First-principles data

Compound & Space group & Method & Result \\
\hline
Y2Co2In & Immm & r²SCAN & electrons per atom (filled shells, In 5p) 2.6; band centre from the Fermi level (filled shells, In 5p) -2.14 eV \\
tetragonal TiNbFe₂ & #123 & r²SCAN & absorption of a small sphere in water (400 to 700 nm) 11 μm²/μm³; absorption of a small sphere in water (700 to 1350 nm) 4.5 μm²/μm³ \\